DFT results

Calculations on a pair made of Li incorporated on the Ga sublattice and an O vacancy defect in beta-gallium sesquioxide (space group C2/m) (charge -2, on the O site with 3 Ga at 1.84 to 1.94 Å and the Ga site with 6 O at 1.94 to 2.07 Å, atom: Li with 5 O at 1.95 to 2.22 Å, part of the defect) with r²SCAN ΔSCF (remark: such values missed their lab check, which had only other elements) yield a Li 1s XPS chemical shift vs. Li on the Ga site (q = -2) of 0.33 eV, an initial-state contribution to the Li 1s core-level shift relative to substitutional Li on the Ga site in charge state -2 of 0.42 eV and a final-state screening term in ΔEB(Li 1s) relative to Li_Ga(q = -2) of -0.09 eV.
Calculations on a pair made of Al incorporated on the Si sublattice and an interstitial Li atom in α-quartz silicon(IV) oxide (charge 0, atom: Li with 4 O at 1.91 to 2.00 Å, 1 Al at 2.60 Å and 1 Si at 2.61 Å, part of the defect) with HSE06 ΔSCF on r²SCAN geometries (remark: such values missed their lab check, which had only other elements) yield a Li 1s BE shift referenced to the Li_i defect with charge +1 of -1.51 eV.